First-principles data

formula & space group & lab value & functional & calculated density [g/cm³] & energy relative to competing phases [meV atom⁻¹] & E_coh [eV/atom] \\
\hline
4H-silicon carbide & P63mc, hexagonal & density = 3.21 g/cm³ (mixed 4H and 6H, ceramic, sintered with 1.5 wt% C added, about 0.6 wt% O in powder); SiC (phase not stated): cohesive energy = 6.34 eV per atom & r²SCAN & 3.22 & -299 & 6.44 \\
Cu2Cs3I5 & Pnma, orthorhombic & - & r2SCAN+rVV10 & 4.65 & -5 & 2.93 \\
cubic perovskite barium zirconate & - & density = 6.26 g/cm³ (cubic, theoretical density) & r2SCAN+rVV10 & 6.23 & -73 & 7.02 \\
K2MgTe2 & Ibam & - & r2SCAN+rVV10 & 3.22 & -24 & 2.96 \\